compound & case & method & remark & d(Se_attacked–Se_leaving) [Å] & Se···Cl separation of the attacked centre and the guest molecule's Cl [Å] & separation of the migrating hydrogen from the molecule-derived chlorine [Å] & Se(leaving)–H(transferred) distance [Å] \\
\hline
amorphous GeSe2 & reaction Se-Se + HCl → Se-Cl + H-Se of one molecule with one Se-Se bond, at one 2.4 Å bond picked for a low transition state, with the attacked Se bonded to 1 Ge and 1 Se, and the leaving Se to 1 Ge and 1 Se at an angle of 94° to the bond, with the molecule beside it, before it reacts & r²SCAN+rVV10 & a learned potential made the glass & 2.38 & 3.37 & 1.34 & 3.24 \\